{"compound": "tungstenite (tungsten disulfide)", "space_group": "P63/mmc", "system": "Ni_{W}", "method": "DD-RSH-CAM", "remark": "a lower state may be missing; this method missed its lab check on levels", "zero phonon line (electron capture at charge 0) [eV]": 1.18, "relaxation energy (electron capture at charge 0) [eV]": 0.05, "emission peak if radiative (electron capture at charge 0) [eV]": 1.13, "emission width at 300 K (electron capture at charge 0) [eV]": 0.12}
{"compound": "I2 surface species on a NiSi2(111) slab with silicon termination", "method": "r²SCAN+rVV10//rev-vdW-DF2", "remark": "the same calculation in rev-vdW-DF2 missed its lab check", "adsorption energy (negative if bound) [eV]": -0.95, "formation energy (against HI(g) and H2(g)) [eV]": -0.85}
{"compound": "interstitial-type H defect near the boundary of non-crystalline HfO2 on non-crystalline SiO2", "system": "0.4 Å into the amorphous SiO2 from interface 2, bonded to 1 O at charge +1, bonded to 1 Si at charge -1, Fermi level at the VBM of amorphous HfO2, against H2 molecules", "method": "HISS", "remark": "one site in one model; not checked against measurements", "formation energy (charge +1) [eV]": -3.94}
{"compound": "TiCp(NMe2)3 adsorbed on hydroxylated α-Al2O3(0001), with 15.3 bridging OH per nm²", "system": "coverage 0.73 per nm², intact", "method": "r²SCAN+rVV10", "deformation energy of the surface [eV]": 0.03, "deformation energy of the adsorbate [eV]": 0.14, "interaction energy of the deformed adsorbate and surface [eV]": -1.19, "nonlocal dispersion term of the adsorption energy [eV]": -0.71}
{"compound": "gaseous Y(iPr-fmd)", "system": "name: (N,N'-diisopropylformamidinato)yttrium", "method": "B2GP-PLYP-D3(BJ)//ωB97X-D3(BJ)", "remark": "not checked against measurements", "vertical ionization energy [eV]": 5.03, "adiabatic ionization energy [eV]": 4.91}
{"compound": "bare Ru(0001)", "system": "reaction Hf(MeCp)2Me(OMe) → Hf(MeCp)2(OMe)* + Me* (Hf(MeCp)2Me(OMe) = methoxo(methyl)bis(methylcyclopentadienyl)hafnium) at a full inhibitor layer of butanethiol (bound by BuSH → C4H9S* + ½ H2; 5.7 per nm²), 1.57 nm² cell, gas at 10 Pa", "method": "transition-state theory on r²SCAN+rVV10", "remark": "not checked against measurements; a surface atom is drawn up, over an unknown barrier; from a constrained structure, not a true saddle; the inhibitors move aside, over an unknown barrier; with estimated vibrations", "Arrhenius activation energy of the reaction from the adsorbed state (250 °C) [eV]": 6.39, "log10 of the prefactor of the reaction from the adsorbed state in s⁻¹ (250 °C)": 10.4, "log10 of the rate constant of the reaction from the adsorbed state in s⁻¹ (250 °C)": -51.2, "log10 of the reaction probability per collision (250 °C)": -65.3}
{"compound": "electron-impact dissociative attachment of TaO(NH2)2 gas forming Ta(NH2)2 and O⁻", "method": "PBE0-D3(BJ)//ωB97X-D3(BJ)", "remark": "not checked against measurements", "thermochemical threshold energy at 0 K [eV]": 6.83}
{"compound": "monoclinic gallium oxide", "system": "H_{i}–Si_{Ga}, charge 0, on the Ga site with 4 O at 1.84 to 1.87 Å, atom: Si with 1 H at 1.55 Å and 4 O at 1.70 to 1.75 Å, part of the defect", "method": "r²SCAN", "Bader charge of Si (ground state) [e]": 3.16}